Simulation summary

MgAu2In2 (No. 59) was studied in ab initio molecular dynamics (r2SCAN, at a learned potential's melting point) (remark: with its light atoms made heavier), where its mean atomic D_liq at the calculated T_m (ab initio MD) equals 0.8 10⁻⁵ cm²/s.
LaPt2Si2 (P4/nmm) was studied in ab initio molecular dynamics (r2SCAN, at a learned potential's melting point) (remark: with its light atoms made heavier), where its mean atomic D_liq at the calculated T_m (ab initio MD) equals 2.4 10⁻⁵ cm²/s.
Within ab initio molecular dynamics (r2SCAN, at a learned potential's melting point), ZrMoN (No. 129) (temperature: melting, phases: both) (remark: with its light atoms made heavier) is found to have a mean atomic D_liq at the calculated T_m (ab initio MD) of 3.1 10⁻⁵ cm²/s.